| Crystal | System | Method | Length of the newly formed Ru–Si bond in the first product [Å] | Ru–Si Mayer bond order in the first product (new bond) | q_Ru (Hirshfeld, product 1) [e] | Interatomic distance R(H-O) of the newly created bond in the second product [Å] | Mayer bond order of the new H-O bond in the second product |
|---|---|---|---|---|---|---|---|
| gas-phase silylation Ru(acac)2(CO)2 + SiH2Cl2 → Ru(SiHCl2)(acac)(CO)2 + Hacac | Hacac: acetylacetone (enol), acac: acetylacetonate | ωB97X-D3(BJ) | 2.26 | 1.11 | 0.32 | 1.01 | 0.86 |